Computed values

the extrinsic stacking fault on (1 1 1) with displacement vector 1/6[1 1 -2] on each of two planes in fcc Ir was studied in LAK + Landauer transport (remark: the same calculation in r2SCAN missed its lab check), where its resistance-area product equals 0.111 fΩ m², its electron reflection coefficient R (mean) equals 17.1 % and its Landauer conductance per unit cross-sectional area equals 1.543 ×10¹⁵ S/m².

Within r2SCAN + Landauer transport, the Σ = 3 (552)_1/(112)_2 asymmetrical [11̄0] tilt boundary in b.c.c. tungsten (remark: this method missed its lab check; may not be converged) is found to have a resistance-area product of 1.55 fΩ m², a mean electron reflection probability for incidence from the (552) grain of 56.1 %, a mean electron reflection probability for incidence from the (112) grain of 56.5 % and a Landauer conductance per unit cross-sectional area of 0.3632 ×10¹⁵ S/m².

the (112̄6)[11̄00] STGB in hcp Ru was studied in LAK + Landauer transport (remark: the same calculation in r2SCAN missed its lab check), where its resistance-area product equals 0.575 fΩ m², its electron reflection coefficient R (mean) equals 50.4 % and its Landauer conductance per unit cross-sectional area equals 0.8765 ×10¹⁵ S/m².

the D023 Al3Zr(114) / 4 atomic planes of hcp Ru(0001) / D023 Al3Zr(114) junction (stacked bottom to top, 2:18:2 surface unit cells, max. strain 3%, parallel close-packed directions, aligned electrodes) was studied in PBEsol + Landauer transport (remark: the same calculation in r2SCAN missed its lab check on sharp joins of pure metals; an idealized interface; a lower structure may exist), where its resistance-area product equals 3.10 fΩ m², its electron reflection coefficient R (mean) equals 55.4 % and its Landauer conductance per unit cross-sectional area equals 0.1787 ×10¹⁵ S/m².

a twin boundary on the (213) plane of MnP-type NiSi was studied in LAK + Landauer transport (remark: the same calculation in r2SCAN missed its lab check on pure metals' clean boundaries), where its resistance-area product equals 2.55 fΩ m², its electron reflection coefficient R (mean) equals 60.6 % and its Landauer conductance per unit cross-sectional area equals 0.2371 ×10¹⁵ S/m².

Within LAK + Landauer transport, the Σ89 (994)[1-10] symmetric tilt grain boundary in bcc Mo (remark: the same calculation in r2SCAN missed its lab check) is found to have a resistance-area product of 0.856 fΩ m², an electron reflection coefficient R (mean) of 49.5 % and a Landauer conductance per unit cross-sectional area of 0.5785 ×10¹⁵ S/m².

the Rh(001)–Ir(001) junction of two fcc metals (listed bottom to top, strain ≤ 0.6%, close-packed rows parallel) was studied in r2SCAN + Landauer transport (remark: this method missed its lab check; an idealized interface), where its resistance-area product equals 0.0678 fΩ m², its mean electron reflectance for upward incidence from the lower Rh equals 18.3 %, its electron reflection coefficient R (mean), top Ir side incidence equals 7.48 % and its Landauer conductance per unit cross-sectional area equals 1.904 ×10¹⁵ S/m².

the Σ43 (335)[1-10] symmetric tilt grain boundary in rock-salt TiN was studied in PBEsol + Landauer transport (remark: the same calculation in r2SCAN missed its lab check on pure metals' clean boundaries), where its resistance-area product equals 1.18 fΩ m², its electron reflection coefficient R (mean) equals 60.6 % and its Landauer conductance per unit cross-sectional area equals 0.5123 ×10¹⁵ S/m².

the bcc W(110) / 4 atomic planes of hcp Ti(0001) / bcc W(110) junction (listed from the bottom up, matched at 15:14:15 surface cells, strained by up to 1.3%, close-packed rows parallel) was studied in PBEsol + Landauer transport (remark: the same calculation in r2SCAN missed its lab check on sharp joins of pure metals; an idealized interface), where its resistance-area product equals 2.99 fΩ m², its electron reflection coefficient R (mean) equals 72.7 % and its Landauer conductance per unit cross-sectional area equals 0.2433 ×10¹⁵ S/m².

the bcc Ta(110) / hcp Ru(0001) junction (the lowest in energy of 3 small samples, listed from the bottom up, matched at 9:11 surface cells, strained by up to 0.1%, each crystal's close-packed rows turned from the last one's by 5°, with about 25% of the atoms exchanged at random between the two interfacial planes) was studied in r2SCAN + Landauer transport (remark: this method missed its lab check on sharp joins of pure metals; the mixing is imposed, and needn't be stable), where its resistance-area product equals 0.852 fΩ m², its mean electron reflectance for upward incidence from the lower Ta equals 59.4 %, its electron reflection coefficient R (mean), top Ru side incidence equals 58.9 % and its Landauer conductance per unit cross-sectional area equals 0.6942 ×10¹⁵ S/m².

Within r2SCAN + Landauer transport, the Mo-terminated A15 Mo3Al(001) / 8.2 Cl atoms per nm² / AlMo2-terminated A15 Mo3Al(001) junction (written bottom/top, parallel close-packed rows) (remark: this method missed its lab check on sharp joins of pure metals; an idealized interface; it has moments that may be an artifact; a lower structure may exist) is found to have a resistance-area product of 3.42 fΩ m², an electron reflection coefficient R (mean) of 65.9 % and a Landauer conductance per unit cross-sectional area of 0.1925 ×10¹⁵ S/m².

the hcp Os(0001) / bcc Mo(110) junction (listed from the bottom up, matched at 15:14 surface cells, strained by up to 0.7%, each crystal's close-packed rows turned from the last one's by 11°) was studied in PBEsol + Landauer transport (remark: the same calculation in r2SCAN missed its lab check; an idealized interface), where its resistance-area product equals 0.891 fΩ m², its mean electron reflectance for upward incidence from the lower Os equals 57.9 %, its electron reflection coefficient R (mean), top Mo side incidence equals 49.9 % and its Landauer conductance per unit cross-sectional area equals 0.6046 ×10¹⁵ S/m².